Computed values

* ordered W0.5Mo0.5Pt (Pmmm, orthorhombic): r²SCAN density of states within about 0.2 eV of the Fermi energy 0.746 states/eV per atom, ⟨vF⟩ 3.824 10⁵ m/s, arithmetic mean of the Voigt and Reuss shear moduli 153.3 GPa, VRH Young's modulus 394.4 GPa, Poisson's ratio from the Hill-averaged bulk and shear moduli 0.286, aggregate compressional wave velocity VP 5.302 km/s